{"formula": "hafnium nitride(101̄0) surface", "sg": "P6₃/mmc", "case": "d_slab = 10.9 Å", "xc": "GGA-PBEsol", "average DOS within approximately ±0.2 eV of the Fermi level [states/eV per atom]": 0.388}
{"formula": "HfNiSi₄(112̄0) surface", "sg": "R3̄m", "case": "d_slab = 3.7 Å", "xc": "GGA-PBEsol", "average DOS within approximately ±0.2 eV of the Fermi level [states/eV per atom]": 0.509}